Calculated properties

formula	symmetry	method	ΔE_mix vs. P4/mmm HfCo2Au and P4/mmm HfCo2Ag [meV/atom]	νH	vL (polycrystal) [km/s]	vt (polycrystal) [km/s]	Debye temperature derived from elastic moduli [K]
Hf-Co-Ag-Au compound Hf2Co4AgAu	I4/mmm, No. 139	PBEsol	-1.009	0.280	4.979	2.751	380.5